At the r²SCAN level, the P–Mg complex (P(Si)–Mg(Si)) in α-quartz silicon(IV) oxide (P3_221) (spin state with total moment 0 μB for defect charge +1 and 1 μB for defect charge 0, metastable form of the defect at charge 0) (remark: it has rearranged away from the named sites; the spin is unsure; one vibration describes it poorly; one charge would lose its carrier to a band; from an extrapolated curve; such values missed their lab check) shows a SHR in charge state +1, from the geometry of charge state 0 of 7.2.